DFT results

1. Li3SbNi2O6 (space group C2/m), (010) slab, 4.5 Å thick film: r2SCAN+rVV10 magnetic moment 0.33 μ_B/atom
2. BeZn3S2Se2 (space group R3m), (11-20) slab, 3.8 Å thick film: HSE03 ionization energy 6.69 eV
3. intermetallic RuPt2Al4 (space group R-3m): DFT (r2SCAN) a-axis lattice constant 4.213 Å, lattice parameter c 20.59 Å
4. Sc2InSe (space group P63/mmc): r2SCAN+SOC near-Fermi-level density of states (DOS, window half-width ≈ 0.2 eV) 0.575 states/eV per atom
5. intermetallic Pt5ZnAl2 (space group Cmmm): DFT (r2SCAN) near-Fermi-level density of states (DOS, window half-width ≈ 0.4 eV) 0.197 states/eV per atom
6. Sc6PdSi2 (scandium palladium silicide) (space group P-62m), (10-10) slab, 6.3 Å thick film: hybrid DFT (HSE06) near-Fermi-level density of states (DOS, window half-width ≈ 0.2 eV) 0.593 states/eV per atom
7. MgZnS2 (space group Pna21): DFT (PBEsol) a-axis lattice constant 6.746 Å, lattice constant b 7.816 Å, lattice parameter c 6.332 Å
8. Hf2N2Se (space group P6_3/mmc): r2SCAN+D3(BJ)-ATM V/N 14.8 Å³/atom
9. CsICl6 (space group R-3m): DFT (r2SCAN) a-axis lattice constant 10.06 Å, lattice parameter c 9.009 Å
10. Tl6SI4 (space group P4/mnc), Cl substituting for I, 1 in 16: hybrid DFT (HSE06) computed widest band gap in the vicinity of the Fermi level 2.255 eV, computed occupied-unoccupied gap 2.255 eV [experiment: undoped Tl6SI4 (P4/mnc): band gap 2.04 eV (direct)]
11. Ca2AgZn2P3 (calcium silver zinc phosphide) (space group P6_3/mmc): hybrid DFT (HSE06) computed widest band gap in the vicinity of the Fermi level 0.412 eV, computed occupied-unoccupied gap 0.412 eV
12. intermetallic Mn2Fe3Pt2Ni3 (space group P4mm), (110) slab, 3.7 Å thick film: hybrid DFT (HSE06) (remark: not the ground state) magnetic moment 2.23 μ_B/atom
13. Cu8SiGe3 (space group I4mm): DFT (r2SCAN) crystallographic density D_x 7.818 g/cm^3, avg. NN distance r_NN 2.421 Å, a-axis lattice constant 5.208 Å, lattice parameter c 11.81 Å, Ge–neighbour distance averaged over the 9 closest atoms 2.554 Å, Si–neighbour distance averaged over the 9 closest atoms 2.524 Å
14. Pb5S3Te2 (space group R-3m), (010) slab, 8.7 Å thick film: SOGGA (remark: doubtful: it includes the strain energy of another functional's geometry) surface energy 0.35 J/m^2
15. Ba2WMoO8 (barium tungsten molybdenum oxide) (space group I-4), substitutional chlorine impurity at the oxygen site (Cl_O) (next to 1 W), 1/16 substitution: TASK net spin magnetization integrated over the cell 1 μ_B, largest local spin magnetic moment μ_spin 0.738 μ_B
16. intermetallic RuRh2 (space group I4/mmm), (001) slab, 17.0 Å thick film: DFT (r2SCAN) near-Fermi-level density of states (DOS, window half-width ≈ 0.2 eV) 1.065 states/eV per atom
17. intermetallic ZrPd3 (space group I4/mmm): hybrid DFT (HSE06) computed electronic band gap 0.00 eV
18. Hg2SiS4 (space group I-42m), (101) surface, 5.0 Å film: hybrid DFT (HSE06) computed lowest direct band-gap energy E_dir 3.431 eV
19. Rb2OsO2F4 (space group C2/m), substitutional sulfur impurity at the oxygen site (S_O), 1/8 substitution: hybrid DFT (HSE06) a-axis lattice constant 10.31 Å, lattice constant b 6.245 Å, lattice parameter c 4.999 Å, mean nearest-neighbor distance d_NN of the dopant site 2.138 Å, volumetric strain based on volume per atom 3.648 %
20. intermetallic AgAl3 (space group P4/nmm), (110) slab, 10.2 Å thick film: r2SCAN+SOC (remark: doubtful: it includes the strain energy of another functional's geometry) surface energy 1.05 J/m^2
21. PbBiO2F (space group P2_1/m), neutral fluorine vacancy (V_F), 30-atom host supercell, chemical potentials taken from the elemental phases: optB86b-vdW (remark: doubtful: it includes the strain energy of another functional's geometry) formation energy E_f 4.80 eV
22. SnB2TiO6 (space group R-3), substitutional hafnium impurity at the titanium site (Hf_Ti), 1/4 substitution: hybrid DFT (HSE06) a-axis lattice constant 4.916 Å, lattice parameter c 16.38 Å, ⟨d⟩ from the doped site to its 6 NNs 2.066 Å, volumetric strain based on volume per atom 2.179 %
23. intermetallic Mo2W6Cr (space group Immm): DFT (PBEsol) near-Fermi-level density of states (DOS, window half-width ≈ 0.4 eV) 0.569 states/eV per atom, enthalpy of mixing ΔH_mix from the I4/mmm end members Mo8Cr and W8Cr -4.749 meV atom⁻¹
24. Y3AlN4 (space group Pm-3m): DFT (PBEsol) (remark: doubtful: the cell and its end members may not have kept one structure) enthalpy of mixing ΔH_mix from the Fm-3m end members YN and AlN 279.1 meV atom⁻¹
25. Ti4CrAlC2 (titanium chromium aluminum carbide) (space group P-6m2), (11-20) slab, 7.5 Å thick film: DFT (r2SCAN) (remark: doubtful: the cells may be in different spin or electronic states, so their differences needn't come from the stated change) largest local spin magnetic moment μ_spin 3.408 μ_B
26. CaLaCo4Ge4 (calcium lanthanum cobalt germanide) (space group P4/mmm): DFT (LDA) near-Fermi-level density of states (DOS, window half-width ≈ 0.2 eV) 0.756 states/eV per atom
27. Ni6SiS2 (space group I4mm), (100) surface, 5.2 Å film: hybrid DFT (HSE06) near-Fermi-level density of states (DOS, window half-width ≈ 0.2 eV) 0.370 states/eV per atom
28. intermetallic Co3PdNi2 (space group P3m1): SOGGA near-Fermi-level density of states (DOS, window half-width ≈ 0.2 eV) 1.108 states/eV per atom, spin polarisation near the Fermi level -69.79 %, largest local spin magnetic moment μ_spin 1.805 μ_B
29. Nb4Ir5 (space group I4/mmm): DFT (r2SCAN) (remark: doubtful: the cell's symmetry or starting geometry may have kept it from a lower structure) a-axis lattice constant 8.542 Å, lattice parameter c 3.906 Å
30. Co2AlSi (cobalt aluminum silicide) (space group P4/mmm): DFT (PBEsol) E_f -0.64 eV per atom
31. intermetallic HfAu5Zn4 (space group P4/mmm), (110) slab, 6.6 Å thick film: SevenNet-l3i5 (machine-learned potential) surface energy 0.80 J/m^2
32. BaMoF6 (barium molybdenum fluoride) (space group R-3): DFT (r2SCAN) spin polarisation near the Fermi level 100 %, largest local spin magnetic moment μ_spin 1.295 μ_B